At the r²SCAN level, Zr3S (I-4) shows a 11 component of the elastic stiffness tensor in Voigt notation of 193 GPa, a 12 component of the elastic stiffness tensor in Voigt notation of 86.8 GPa, a 13 component of the elastic stiffness tensor in Voigt notation of 75.7 GPa, a 33 component of the elastic stiffness tensor in Voigt notation of 225 GPa, a 44 component of the elastic stiffness tensor in Voigt notation of 50.0 GPa and a 66 component of the elastic stiffness tensor in Voigt notation of 67.0 GPa. According to r²SCAN, Sc2ZrRu3 (P-3m1) has an absorptive part ε2 of the interband dielectric function averaged from 800 to 2500 nm of 15.